Q: What does r2SCAN ΔSCF give for a defect pair of a lutetium atom occupying a hafnium lattice site and a vacancy on the oxygen sublattice in monoclinic HfO2 (charge -1, on the O site with 4 Hf at 2.14 to 2.25 Å, atom: Hf with 6 O at 2.05 to 2.23 Å, 2.2 Å from the defect) (remark: such values missed their lab check, which had only other elements; the frozen core may make Hf's shifts 10 to 20% too large)?
A: The core-level Hf 4f binding-energy shift (relative to the perfect crystal) is -0.95 eV, the initial-state part of the Hf 4f shift (relative to the perfect crystal) is -0.51 eV and the final-state (screening) part of the Hf 4f shift (relative to the perfect crystal) is -0.44 eV.